Simulation summary

ZnSn2PbSe2S2 [P1] by DFT-LDA (remark: doubtful: it includes the strain energy of another functional's geometry) => energy of mixing from PbSn2ZnS4 and PbSn2ZnSe4 in the Cm structure 7.425 meV/atom